DFT (r2SCAN) run on LiPd2Al4 in R-3m finished: reflectivity difference ΔR between polarisations at λ = 800 nm = 1 points
DFT (r2SCAN) run on AlHf4N5 in P3m1 finished: reflectivity difference ΔR between polarisations at λ = 800 nm = 9 points
DFT (r2SCAN) run on Ti6Ge2N9 in R-3m finished: reflectivity difference ΔR between polarisations at λ = 800 nm = 2 points
DFT (r2SCAN) run on AlTi7N8 in Fm-3m finished: reflectivity difference ΔR between polarisations at λ = 800 nm = 0 points